| Compound | Symmetry | System | Functional | Remark | Substitution energy [eV] |
|---|---|---|---|---|---|
| PtRuO$_4$ | Cmmm | substitutional chlorine on the oxygen site (next to 1 Pt and 2 Ru), 1 in every 16 substituted | PBE | doubtful: it includes the strain energy of another functional's geometry | 2.40 |
| SiC | R-3m | Ga substituting for Si, 1 in 14 | PBE | - | 1.37 |